Computed values

Crystal & Symmetry & Case & Functional & Heat of solution of rhodium on the niobium sublattice [eV] & Enthalpy of solution of Rh substituting for Nb at the solubility limit [eV] & Volume change per Rh atom substituting for Nb [Å³] & Binding energy E_bind of the Rh–vacancy pair (Rh on the Nb sublattice) [eV] \\
\hline
Nb2C & P-3m1, no. 164 & dilute solid solution of rhodium & r2SCAN & 1.07 & 1.76 & -4.1 & 1.08 \\